DFT results

## 1T-stannic selenide (P-3m1)
HSE06+D3 results
theoretical electronic band gap: 1.1 eV
experimental value: band gap 1.03 eV

## Ti₈O₁₃ (R-3)
r2SCAN results
theoretical electronic band gap: 0.2 eV